Simulation summary

When Sr4AlGa3O10 (Fmm2) (on the lattice of Ca4AlGa3O10) is calculated with r²SCAN, the calculated band gap is 3.4 eV.

We ran LDA on Ga3AlNAs3 (Pmm2) and found that its calculated band gap is 0.0 eV.

When PtIr2Cu3 (P-6m2) is calculated with LDA (remark: without LO-TO splitting), the top optical phonon is 256 cm-1.

When Cd4SSe3 (R3m) (ε_biax = -2% in the (0001) plane) is calculated with r²SCAN+D3(BJ), the volume is 27 Å³/atom.

When HfMo3C2N2 (P3m1) is calculated with MACE-MPA-0 (machine-learned potential), the elastic constant C44 is 101.5 GPa, the Poisson's ratio (Hill average) is 0.328, the longitudinal speed of sound in a polycrystal is 6.688 km/s, the transverse speed of sound in a polycrystal is 3.384 km/s and the elastic Debye temperature is 511.0 K.

When HfMn2Pt9 (P-3m1) is calculated with HSE06, the density of states within about 0.4 eV of the Fermi level is 0.458 states/eV per atom, the spin polarisation near the Fermi level is 3.61 % and the largest spin moment on one atom is 4.407 μB.

We ran HSE06 on Fr2NbSeBr5 (I4mm) and found that its volume is 39 Å³/atom.

We ran LDA on CoInSn4 (P4/mmm) and found that its volume is 23 Å³/atom.

We ran AM05 on FeSi2 (P4/mmm) and found that its density of states within about 0.4 eV of the Fermi level is 0.411 states/eV per atom.

We ran r²SCAN on CaLaNiCu (Amm2) (-4.5% axial strain in the [001] direction) (remark: without LO-TO splitting) and found that its top optical phonon is 183 cm-1.

When Ni2Cu2Al (I4/mmm) (ε_biax = -1% in the (001) plane) is calculated with LDA, the calculated band gap is 0.0 eV.

When BaSrZn2SiAl (P3m1) is calculated with r²SCAN+SOC, the volume is 27 Å³/atom.

When Ag2Al2STeSe2 (C2) is calculated with HSE06, the mean distance from Te to its 4 nearest neighbours is 2.697 Å and the mean distance from Se to its 4 nearest neighbours is 2.554 Å.

When Cd2HgS2Te (Imm2) (+1.5% biaxial strain in the (010) plane) is calculated with PBEsol (remark: doubtful: the gap is so narrow that the bands may be crossed or inverted), the calculated smallest direct gap is 0.054 eV.

When TaAl (P21/m) is calculated with r²SCAN, the mean distance from the Ta site to its 12 nearest neighbours is 2.894 Å.

We ran MACE-MPA-0 (machine-learned potential) on TaMo3N4 (P-3m1) and found that its volume is 10 Å³/atom.